First-principles data

According to r2SCAN+U, Mn2AlO2F3 (space group Pc) has a formation energy of -2.9 eV/atom.
At the DFT (r2SCAN) level, FePdPt9Cr2Te20 (space group P3m1) shows a volume of 26 Å³/atom.
At the r2SCAN+rVV10 level, InAlSe2S (space group Cmc21) shows a density of 4.48 g/cm³, an energy above competing phases of 39 meV/atom and a cohesive energy of 3.86 eV/atom.
According to hybrid DFT (HSE06), Ti2MnO6 (space group #60) has a volume of 10 Å³/atom.
At the HSE06, with r2SCAN's spin-orbit correction level, RhSCl (space group #186) (light: 405, lifetime: 1, gap: HSE06, bands: semilocal) shows a calculated band gap in the cell of 2.52 eV.
At the DFT (r2SCAN) level, TiB4 (space group #194) shows a density of 3.64 g/cm³, an energy above competing phases of 330 meV/atom and a cohesive energy of 6.23 eV/atom.
At the DFT (r2SCAN) level, Sm4EuNi3C (space group C2/m) (remark: 4f moments left out; the magnetic order is undecided) shows a net magnetic moment of 0.9 μB/atom.
At the DFT (r2SCAN) level, Sn3UPm (space group #2) (remark: 4f levels left out) shows a calculated band gap of 0.0 eV.
According to r2SCAN+rVV10, HgMgSe2 (space group #122) has a formation energy of -0.8 eV/atom.
According to DFT (r2SCAN), Nb3Mn3ZnGeSi (space group P-6) has a largest atomic moment of 3.36 μB, a magnetisation of 0.71 T, a size of the spin polarisation at Fermi level of 18 % and a lead of parallel spins over the best other order of 39 meV per magnetic atom.
At the hybrid DFT (HSE06) level, V2Mg4Cu2O11 (space group #12) shows a formation energy of -2.1 eV/atom.
According to DFT (r2SCAN), Rh2FeTm (space group #225) has a bulk modulus of 157 GPa.
At the DFT (r2SCAN) level, TiGd2O5 (space group #62) shows a bulk modulus of 142 GPa.
At the DFT (r2SCAN) level, Mg3YN3 (space group #148) shows a net magnetic moment of 0.0 μB/atom.
According to DFT (r2SCAN), Y2RuO5 (space group C2/c) has a largest atomic moment of 1.08 μB, a magnetisation of 0.00 T and a lead of parallel spins over the best other order of -27 meV per magnetic atom.
According to r2SCAN+U, CrVO4 (space group Cmm2) has a density of 4.66 g/cm³.
At the r2SCAN+rVV10 level, ScP (space group #216) shows a density of 2.45 g/cm³ and a cohesive energy of 5.01 eV/atom. When ScP (Fm-3m) is measured, the density is 3.28 g/cm³ (X-ray) and the cohesive energy is 1062 kJ/mol (heats of formation).
At the r2SCAN+rVV10 level, the (310) Hf2Sr2S7 surface (space group #12) shows a surface energy of 0.4 J/m2.
According to an independent-particle absorption spectrum (r2SCAN, shifted to HSE06's gap), Sr2Bi3RuO12 (space group C2) (gap: HSE06, wavelength: 589, thickness: 500) has a calculated height of the onset of absorption above the band gap of 0.08 eV, a refractive index at 589 nm of 2.41 and a birefringence at 589 nm of 0.547.
At the r2SCAN+rVV10 level, Co3AsP (space group #227) shows a volume of 13 Å³/atom.
At the r2SCAN+rVV10 level, RuCr2Sb6 (space group #61) shows a net magnetic moment of 0.7 μB/atom.
According to DFT (r2SCAN), Cr4Nb2C3 (space group #123) has a formation energy of -0.2 eV/atom.
According to r2SCAN+rVV10, Al2MoSe4 (space group P-1) has a net magnetic moment of 0.0 μB/atom.
At the DFT (r2SCAN) level, the (100) AuScSi surface (space group #216) (remark: may be polar) shows a surface energy of 1.8 J/m2.